SiOC(CH<sub>3</sub>)(CHC(CH<sub>3</sub>)(O))* → acac* + Si* on the Ru(10-11) surface, acac: acetylacetonate by RPBE//rev-vdW-DF2 (remark: not checked against measurements) -> reaction energy with each species adsorbed separately -0.30 eV